Simulation summary

Al3Ni [Pnma], stoichiometric crystal | RPBE + transition-state theory with r2SCAN vibrations (remark: the same calculation in r2SCAN missed its lab check on diffusion in compounds; leaves out a mechanism that could be faster; a lower path may exist) | activation energy for net-transport (not tracer) diffusion of Al along the b axis at 300 °C 1.87 eV | lg D of Al parallel to b at 100 °C, mass-transport diffusivity rather than tracer diffusivity, D in cm² s⁻¹ -26.5 | lg D of Al parallel to b at 300 °C, mass-transport diffusivity rather than tracer diffusivity, D in cm² s⁻¹ -17.7 | lg D of Al parallel to b at 400 °C, mass-transport diffusivity rather than tracer diffusivity, D in cm² s⁻¹ -15.2
Re2Al [I4/mmm], Al excess of 0.2 at.% | RPBE + transition-state theory with r2SCAN vibrations (remark: the same calculation in r2SCAN missed its lab check on diffusion in compounds; a lower path may exist) | Arrhenius activation energy of the c-axis mass-transport diffusion coefficient of Al (not the tracer coefficient) at 300 °C 5.16 eV | base-10 logarithm of the net-transport diffusion coefficient of aluminum along [001], as distinct from its tracer value, in cm²/s at 100 °C -71.5 | base-10 logarithm of the net-transport diffusion coefficient of aluminum along [001], as distinct from its tracer value, in cm²/s at 300 °C -47.2 | base-10 logarithm of the net-transport diffusion coefficient of aluminum along [001], as distinct from its tracer value, in cm²/s at 400 °C -40.5
Pd2Al3 [P-3m1], Al excess of 0.2 at.% | r2SCAN + transition-state theory with r2SCAN vibrations (remark: this method missed its lab check on diffusion in compounds; a lower path may exist) | Arrhenius activation energy of the c-axis mass-transport diffusion coefficient of Al (not the tracer coefficient) at 300 °C 0.96 eV | base-10 logarithm of the net-transport diffusion coefficient of aluminum along [001], as distinct from its tracer value, in cm²/s at 100 °C -15.3 | base-10 logarithm of the net-transport diffusion coefficient of aluminum along [001], as distinct from its tracer value, in cm²/s at 300 °C -10.8 | base-10 logarithm of the net-transport diffusion coefficient of aluminum along [001], as distinct from its tracer value, in cm²/s at 400 °C -9.5 | Arrhenius pre-exponential term for net Al transport diffusivity along [001], not tracer diffusivity 0.005 cm²/s | activation volume for net-transport (non-tracer) diffusion of Al along the c axis -0.58 atomic volumes
Cu3Al [Pmmn], 0.2 at.% off stoichiometry on the Al-rich side, lattice constants a < b | RPBE + transition-state theory with r2SCAN vibrations (remark: the same calculation in r2SCAN missed its lab check on diffusion in compounds; leaves out a mechanism that could be faster; a lower path may exist) | Arrhenius activation energy of the c-axis mass-transport diffusion coefficient of Al (not the tracer coefficient) at 300 °C 1.57 eV | base-10 logarithm of the net-transport diffusion coefficient of aluminum along [001], as distinct from its tracer value, in cm²/s at 100 °C -24.7 | base-10 logarithm of the net-transport diffusion coefficient of aluminum along [001], as distinct from its tracer value, in cm²/s at 300 °C -17.6 | base-10 logarithm of the net-transport diffusion coefficient of aluminum along [001], as distinct from its tracer value, in cm²/s at 400 °C -15.5